Calculated properties

Compound	Space group	System	Method	Result
MgPbPAs	No. 24	-	DFT (LDA)	volume 26.9 Å^3/atom
PbSn₃SeS₃	No. 38	-	PET-OMat-S (machine-learned potential)	maximum phonon frequency at Γ (simulation cell) 211.1 1/cm
ZnCd₂S₂Se	No. 44	-	DFT (LDA)	volume 23.4 Å^3/atom
GaIn₄P₂As₃	No. 44	biaxial ε∥ = +2%, (001) plane	DFT-HSE06	calculated energy gap 0.67 eV
MnFeAuC	No. 10	-	HSE12	electronic DOS in a window of about ±0.4 eV centered on the Fermi energy 0.303 states/eV per atom; spin polarization ratio near the Fermi energy 3.06 %; maximum spin magnetic moment on a single atom 3.822 μ_B
lithium niobite (LiNbO₂)	-	biaxial ε∥ = -2%, (10-10) plane	DFT-HSE06	calculated minimum vertical band gap 2.260 eV; elastic strain energy 9.486 meV per atom; average in-plane stress (σxx + σyy)/2 (tensile > 0) -8.354 GPa
Zr₂Fe₂Al	No. 12	-	DFT-PBEsol	electronic DOS in a window of about ±0.4 eV centered on the Fermi energy 0.907 states/eV per atom
Mg4RhCu	P4/mmm	-	DFT-r2SCAN	volume 17.1 Å^3/atom
LaIr	No. 166	at the lattice parameters of LaCo	DFT-r2SCAN	lowest q = 0 optical phonon frequency ν_opt (minus sign if imaginary) 72.17 1/cm
ScRu₂Ga	No. 225	-	DFT-HSE06	calculated energy gap 0.00 eV
Cs₃Rb₃H₃Br₂Cl	No. 8	-	AM05	volume 37.6 Å^3/atom
γ-GaSe	R3m	+3% shear strain between [11-20] and [1-100]	HSE06+D3	lowest q = 0 optical phonon frequency ν_opt (minus sign if imaginary) 57.54 1/cm